PBE predicts that rock-salt InP (space group Fm-3m) has a near-Fermi-level density of states (DOS, window half-width ≈ 0.2 eV) of 0.561 states/eV per atom and a mean carrier speed at the Fermi energy of 7.030 10⁵ m/s.

PBE gives the W2AlSi3 (110) surface (space group P4mm, No. 99) (thickness t = 4.6 Å) a near-Fermi-level density of states (DOS, window half-width ≈ 0.2 eV) of 0.568 states/eV per atom.

PBEsol gives a (001)-oriented film of MgPt2Al (approximately 10 Å thick, indexed in the unit cell of the ordered structure) (remark: doubtful) a near-Fermi-level density of states (DOS, window half-width ≈ 0.2 eV) of 0.402 states/eV per atom.

r²SCAN predicts that the (100) surface of LaNiSi (space group I41md) (4.2 Å film) has a near-Fermi-level density of states (DOS, window half-width ≈ 0.2 eV) of 0.867 states/eV per atom.

PBEsol predicts that anti-rutile Ti2N has a near-Fermi-level density of states (DOS, window half-width ≈ 0.2 eV) of 0.501 states/eV per atom.

LDA (VWN) predicts that a free-standing 2D crystal of 1T-CoTe2 (3-layer stack) has a near-Fermi-level density of states (DOS, window half-width ≈ 0.2 eV) of 0.578 states/eV per atom.

rev-vdW-DF2 predicts that the Ti2CuAl (110) surface (space group Pmmm, No. 47) (thickness t = 4.6 Å) has a near-Fermi-level density of states (DOS, window half-width ≈ 0.2 eV) of 1.350 states/eV per atom.

PBEsol predicts that a (11-20) film of HfZr (about 8 Å thick, with Al for the outermost Hf) has a near-Fermi-level density of states (DOS, window half-width ≈ 0.2 eV) of 1.288 states/eV per atom.

PBEsol gives the AuAg3 (0001) surface (space group P63/mmc, No. 194) (thickness t = 7.0 Å) (remark: doubtful) a near-Fermi-level density of states (DOS, window half-width ≈ 0.2 eV) of 0.512 states/eV per atom.

vdW-DF-cx gives the Ru2Ir (001) surface (space group C2/m, No. 12) (thickness t = 6.2 Å) a near-Fermi-level density of states (DOS, window half-width ≈ 0.2 eV) of 1.413 states/eV per atom.

vdW-DF-C09 predicts that the δ-WN (11-20) surface (space group P-6m2, No. 187) (thickness t = 10.0 Å) has a near-Fermi-level density of states (DOS, window half-width ≈ 0.2 eV) of 0.489 states/eV per atom.

PBEsol predicts that a (100)-oriented film of IrO2 (~11 Å thick, outermost O replaced by Se) has a near-Fermi-level density of states (DOS, window half-width ≈ 0.2 eV) of 0.679 states/eV per atom.

PW91 predicts that the (0001) surface of hcp Ag (space group P63/mmc) (14.4 Å film) has a near-Fermi-level density of states (DOS, window half-width ≈ 0.2 eV) of 0.297 states/eV per atom.

PBEsol predicts that the rock-salt YS (001) surface (space group Fm-3m, No. 225) (thickness t = 16.4 Å) has a near-Fermi-level density of states (DOS, window half-width ≈ 0.2 eV) of 0.395 states/eV per atom.

optB88-vdW gives the (10-10) surface of Pd6GeSi2 (space group P-62m) (17.0 Å film) a near-Fermi-level density of states (DOS, window half-width ≈ 0.2 eV) of 0.222 states/eV per atom.

PBEsol predicts that WMoN2 (space group P3m1) has a near-Fermi-level density of states (DOS, window half-width ≈ 0.2 eV) of 0.644 states/eV per atom, an isotropic shear modulus μ (Hill approximation) of 77.50 GPa, an E_Hill of 214.2 GPa, a C11 of 374.3 GPa, a C12 of 208.3 GPa and a C13 of 250.8 GPa.